{"formula": "(01-12) RbLi(NO3)2 surface", "sg": "R-3", "xc": "r²SCAN", "surface formation energy [J m⁻²]": 0.19}
{"formula": "Co3In3P4", "sg": "Cmc21", "xc": "r²SCAN+rVV10", "density [g/cm3]": 6.52, "energy relative to competing phases [meV atom⁻¹]": 172, "cohesive energy of the solid [eV atom⁻¹]": 3.93, "total density of states (TDOS) at E_F [per eV per atom]": 0.45}